Simulation summary

Formula & Symmetry & Case & Theory & Remark & Result & experiment \\
\hline
orthorhombic Rb$_2$MoPAs & Immm, orthorhombic & - & SevenNet-0 (machine-learned potential) & - & lowest optical phonon frequency at Γ (imaginary shown as negative) 35.17 1/cm & - \\
WMoTe4 & - & sheet & PBEsol & - & formation energy from the elements -0.18 eV atom⁻¹ & - \\
orthorhombic lanthanum gallate & Imma, orthorhombic & ε_[001] = +0.75%, uniaxial & HSE06 & - & calculated min. direct gap 4.966 eV & unstrained LaGaO3 (orthorhombic perovskite, Pnma): band gap = 4.4 eV \\
hexagonal TaAlN$_2$ & P-6, hexagonal & - & LDA & doubtful: it includes the strain energy of another functional's geometry & formation energy from the elements -1.07 eV atom⁻¹ & - \\